Simulation summary

zinc-blende gallium antimonide (F-43m), Ga-on-Sb antisite (Ga_Sb), spin magnetic moments of 0 and 1 μB in charge states 0 and -1, respectively | HISS (remark: the spin is unsure; this method missed its lab check) | acceptor ionization energy (0/1-): 0.19 eV | (0/1-) defect level below the bottom of the conduction band: 0.89 eV
amorphous In-Zn oxide (In:Zn = 2:1), In atom (bonded to 5 O; 2.74 Å from the defect) at an O vacancy (charge 0; the missing O was bonded to 3 In and 1 Zn; nearest metals Zn at 1.8 Å, In at 1.8 Å, In at 2.5 Å, In at 2.7 Å and Zn at 3.8 Å) | HSE06 on r2SCAN geometries (remark: such values missed their lab check, which had only other elements; a learned potential made the glass; the sign means little, as η is near 1) | ¹¹⁵In C_Q: 305 MHz
α-cristobalite SiO2(101) slab bearing 4.9 single silanols (≡Si-OH) per square nanometer of surface, band of the bend of OH bonded to Si and Zn (one mode per cell) at the reacting site before the step Zn-O-H* + HfCl4 → Zn-O-HfCl3* + HCl (earlier: ZnMe2 binds at O-H and loses Me as CH4, then H2O replaces the grafted group's Me with OH, releasing CH4), lateral cell size 1.6 nm² | rev-vdW-DF2 (remark: not checked against measurements) | IR intensity per cell with the field normal to the surface: 24 km/mol
amorphous In-Ga-Zn-O (In:Ga:Zn = 5:1:3), O atom (neighbours Ga at 1.85 Å (which has 4 O), Zn at 2.04 Å (4 O), In at 2.11 Å (5 O), Zn at 2.26 Å (4 O); 3.52 Å from the defect) at an O vacancy (charge +2; the missing O was bonded to 1 In, 1 Ga and 1 Zn; nearest metals Ga at 1.8 Å, Zn at 2.1 Å, In at 2.4 Å, Zn at 3.3 Å and In at 3.4 Å) | LAK with a full core hole on r2SCAN geometries (remark: such values missed their lab check; a learned potential made the glass) | change in oxygen K-edge X-ray absorption onset energy from that of the same atom without the defect: 0.59 eV | O K-edge XAS spectral centroid relative to that of the same atom in the absence of the defect: -0.46 eV
4H-silicon carbide, Mg replacing Si neighboring B replacing Si (Mg_Si–B_Si), lowest-energy structure taken separately for each charge | hybrid DFT (HSE06) (remark: the spin is unsure; not checked against measurements) | lowest principal value of the force dipole tensor at defect charge q = 0 (positive when it dilates the crystal): -1.1 eV | middle principal value of the elastic dipole tensor Pij at q = 0 (positive = expands the crystal): 1.1 eV | largest principal value of the elastic dipole tensor in charge state 0 (positive for lattice expansion): 3.5 eV
cubic cadmium telluride, Na replacing Cd (Na_Cd), lowest-energy structure taken separately for each charge | DD-r2SCAN (remark: not checked against measurements) | relaxation volume at charge -1, Fermi level at the top of the valence band: 7.3 Å³ | relaxation volume in charge state -1 with the Fermi level at the conduction band minimum: -6.1 Å³ | slope of defect formation energy vs. (001) biaxial tensile strain, charge state -1, Fermi level at VBM: -13 meV/% | strain derivative of the defect formation energy under uniaxial tension along [110], charge state -1, Fermi level at the VBM: -6 meV/%
amorphous In-Ga oxide (In:Ga = 3:1), In atom (bonded to 5 O; 3.84 Å from the defect) at an O vacancy holding one H (charge +1; as H on metal; the missing O was bonded to 3 In and 1 Ga; nearest metals In at 2.0 Å, In at 2.4 Å, Ga at 2.5 Å, In at 2.6 Å and In at 2.8 Å) | DFT (r2SCAN) (remark: not checked against measurements; a learned potential made the glass; includes a lasting rearrangement of the glass; without the cell's charged background, about 0.2 eV higher per unit of positive charge; with the core hole its sign may differ) | ΔEB(In 1s, initial state) with respect to the pristine-film In average: 0.12 eV | In 1s binding energy shift without final-state effects, relative to the same atom in the absence of the defect: -0.27 eV
clean anatase TiO2 (101) slab, top Ti atom (originally bonded to 5 O) carrying 2 CH3COO (the surface has 2 H on its O atoms), lateral cell area of 1.55 nm² | r2SCAN+rVV10 (remark: a state may be metastable) | net Bader charge on the Ti atom: 2.35 e | net Bader charge of all ligands: -1.32 e | outward displacement of the Ti atom: 0.10 Å | length of the shortest bond between Ti and a surface atom: 1.86 Å | number of bonds still linking the Ti atom to the surface: 4